Calculated properties

Zr2TiNbC2Si2 (Pmm2), (010)-plane biaxial strain: -0.8% / MACE-MPA-0 (machine-learned potential) / strain energy: 1.373 meV atom⁻¹ / direction-averaged in-plane stress σip (positive for tension): -1.819 GPa
Cu2InAlO4 (C2/m), (001)-plane biaxial strain: +1% / PBEsol / strain energy: 2.176 meV atom⁻¹ / direction-averaged in-plane stress σip (positive for tension): 2.933 GPa
Mg2ZnO3 (Immm), (001)-plane biaxial strain: +3% / PBEsol / strain energy: 17.58 meV atom⁻¹ / direction-averaged in-plane stress σip (positive for tension): 9.815 GPa
Hf2ZrTiSe8 (P-3m1), +2.4% biaxial strain in the (0001) plane, other dimensions held / optB88-vdW / strain energy: 11.90 meV atom⁻¹ / direction-averaged in-plane stress σip (positive for tension): 3.014 GPa
TiO2 (Pnma), +1.5% shear strain between [100] and [001] / PBE / strain energy: 0.191 meV atom⁻¹ / τ: 0.329 GPa
B2 rubidium chloride, +3.6% [110] uniaxial strain / SevenNet-l3i5 (machine-learned potential) / strain energy: 1.983 meV atom⁻¹ / stress along the uniaxial loading direction (positive for tension): 0.530 GPa
Mg4GeSiO8 (P3m1), +1.6% uniaxial strain along [0001], other dimensions held / rigid-ion Morse (force field) / strain energy: 2.697 meV atom⁻¹ / stress along the uniaxial loading direction (positive for tension): 4.832 GPa
ZrTiSi2 (P21/m), (100)-plane biaxial strain: +2% / SevenNet-0 (machine-learned potential) / strain energy: 9.820 meV atom⁻¹ / direction-averaged in-plane stress σip (positive for tension): 4.657 GPa
In6AlAs4Sb3 (Imm2), (001)-plane biaxial strain: +0.5% / SevenNet-l3i5+D3(BJ) (machine-learned potential) / strain energy: 0.283 meV atom⁻¹ / direction-averaged in-plane stress σip (positive for tension): 0.294 GPa
nickel disilicide (NiSi2) (Fm-3m), (001)-plane biaxial strain: +1% / GFN1-xTB (tight binding) / strain energy: -0.044 meV atom⁻¹ / direction-averaged in-plane stress σip (positive for tension): 0.073 GPa
Al2In2BiAs2Sb (Pmm2), -1% uniaxial strain along [010] / LDA / strain energy: 0.696 meV atom⁻¹ / stress along the uniaxial loading direction (positive for tension): -0.744 GPa
Ge2CO2 (I-4m2), (001)-plane biaxial strain: -1.6% / PBE+D3(BJ) / strain energy: 5.589 meV atom⁻¹ / direction-averaged in-plane stress σip (positive for tension): -4.591 GPa
Cd6S3Se2Te (Cm), -1.5% uniaxial strain along [001], other dimensions held / PET-OMat-S (machine-learned potential) / strain energy: 1.381 meV atom⁻¹ / stress along the uniaxial loading direction (positive for tension): -1.014 GPa
Cd2SSe (P3m1), +1% [0001] uniaxial strain / PBE / strain energy: 0.420 meV atom⁻¹ / stress along the uniaxial loading direction (positive for tension): 0.610 GPa
3R-molybdenum(IV) selenide, -3% biaxial (0001) strain at constant perpendicular cell length / GFN1-xTB (tight binding) (remark: doubtful: it relaxed to a cell whose proportions differ from the given one's by over 8%) / strain energy: 18.82 meV atom⁻¹ / direction-averaged in-plane stress σip (positive for tension): -5.283 GPa
hafnium titanate (HfTiO4) (Pmmm), +4.5% shear deformation between [001] and [100] / r2SCAN / strain energy: 7.950 meV atom⁻¹ / τ: 4.931 GPa
Cd2GeSiO6 (R3), +2.4% [0001] uniaxial strain / r2SCAN / strain energy: 4.218 meV atom⁻¹ / stress along the uniaxial loading direction (positive for tension): 5.191 GPa
VHf2NbC4 (Pmmm), -3% biaxial (001) strain at constant perpendicular cell length / MACE-MPA-0 (machine-learned potential) / strain energy: 45.99 meV atom⁻¹ / direction-averaged in-plane stress σip (positive for tension): -23.04 GPa
1T-hafnium(IV) sulfide (P-3m1), (0001)-plane biaxial strain: -1% / PBE+D3(BJ) / strain energy: 2.511 meV atom⁻¹ / direction-averaged in-plane stress σip (positive for tension): -1.777 GPa
In2Ga2Sb3P (R3m), +4.5% uniaxial strain along [11-20] / r2SCAN+D4 (remark: doubtful) / strain energy: 12.27 meV atom⁻¹
vanadium(III) nitride (VN) (P63/mmc), (0001)-plane biaxial strain: -0.5% / GFN1-xTB (tight binding) / strain energy: -0.294 meV atom⁻¹ / direction-averaged in-plane stress σip (positive for tension): -1.678 GPa
marcasite-type ruthenium diantimonide (Pnnm), (001)-plane biaxial strain: -1% / PBEsol / strain energy: 4.656 meV atom⁻¹ / direction-averaged in-plane stress σip (positive for tension): -3.563 GPa
Mg2CdZnS4 (I-42m), (001)-plane biaxial strain: +2.4% / PBE / strain energy: 4.403 meV atom⁻¹ / direction-averaged in-plane stress σip (positive for tension): 1.302 GPa
CdZn3Se2Te2 (Pm), +2.4% biaxial (001) strain at constant perpendicular cell length / SevenNet-0 (machine-learned potential) / strain energy: 9.598 meV atom⁻¹ / direction-averaged in-plane stress σip (positive for tension): 2.165 GPa
Sr2PtTeO6 (I4/m), (100)-plane biaxial strain: -1.5% / SevenNet-l3i5 (machine-learned potential) / strain energy: 3.873 meV atom⁻¹ / direction-averaged in-plane stress σip (positive for tension): -3.030 GPa
InGaAsSb (R3m), +1% [0001] uniaxial strain / PET-OMat-S (machine-learned potential) / strain energy: 0.746 meV atom⁻¹ / stress along the uniaxial loading direction (positive for tension): 0.780 GPa
HfTiS2Se2, ultrathin sheet, under an in-plane biaxial strain of -0.8% / PBEsol / strain energy: 1.367 meV atom⁻¹ / average in-plane stress σ2D (+ tensile, − compressive): -0.748 N/m
HfTi3O8 (C222), +2.25% [100] uniaxial strain / SevenNet-l3i5 (machine-learned potential) / strain energy: 2.673 meV atom⁻¹ / stress along the uniaxial loading direction (positive for tension): 3.139 GPa
elemental antimony (Sb), ultrathin sheet, under an in-plane biaxial strain of +1% / MS2 / strain energy: 2.142 meV atom⁻¹ / average in-plane stress σ2D (+ tensile, − compressive): 0.660 N/m
rock-salt stannous selenide (Fm-3m), +1.5% [001] uniaxial strain / r2SCAN / strain energy: 2.375 meV atom⁻¹ / stress along the uniaxial loading direction (positive for tension): 1.814 GPa
rock-salt barium monosulfide, uniaxial strain ∥ [110]: +2%, transverse dimensions constant / AM05 / strain energy: 3.167 meV atom⁻¹ / stress along the uniaxial loading direction (positive for tension): 1.531 GPa
Ga5AlP6 (Cm), +3% biaxial strain in the (001) plane / GFN1-xTB (tight binding) / strain energy: 14.77 meV atom⁻¹ / direction-averaged in-plane stress σip (positive for tension): 3.406 GPa